DFT results

HISS run on regular Al atom (as a self-trapping site) near the interface of amorphous Al2O3 on amorphous InGaZn4O7, a-Al2O3 side, 2.2 Å from interface 2, site with 4 O nearest neighbors (remark: one site in one model; shallow levels aren't counted) finished: stable charge across the gap of amorphous InGaZn4O7 = 0.00 e